DFT results

According to DFT-HSE06, LaNiSbH2 in P63/mmc, hexagonal has a calculated SOC-corrected band gap of 0.00 eV.

At the DFT-r2SCAN level, Ra2LaPtO6 in Fm-3m shows an unscreened plasma frequency of 1.37 eV, a Fermi velocity vF (rms) of 1.42 ×10⁵ m/s, a ρ·λ of 39.9 ×10⁻¹⁶ Ω m² and a degree of transport spin polarisation of -100 %.